compound; space group; case; theory; remark; stored elastic energy under 1.4% shear deformation [meV per atom]; stored elastic energy under 3.5% shear deformation [meV per atom]; stored elastic energy under 7% shear deformation [meV per atom]; stored elastic energy under 10.5% shear deformation [meV per atom]; stored elastic energy under 14% shear deformation [meV per atom]; stored elastic energy under 17.5% shear deformation [meV per atom]
IrO2; P42/mnm, No. 136; rutile type, shear system (010)[001], other stress components held at zero; DFT (r2SCAN); run without spin, though a magnetic state lies lower at the highest stress; 0.8; 4.8; 19.1; 43.0; 76.6; 119.9